Calculated properties

* non-crystalline LaAlO<sub>3</sub>, reaction La-O + CH3OH → La-OCH3 + H-O of one molecule with one La-O bond, at a 2.64 Å La–O bond taken as representative, attacked La coordinated to 7 O, leaving O to 2 Al and 1 La at angles of 92° and 113° to the bond, FS: r2SCAN+rVV10 (remark: a learned potential made the glass; other bonds change too; the attacked bond doesn't fully break) interatomic distance from the attacked La center to the leaving-group O 3.09 Å, distance between the attacked La and the O of the molecule 2.42 Å, r(O_mol···H_transferred) 1.97 Å, O···H distance (leaving atom to transferred atom) 0.98 Å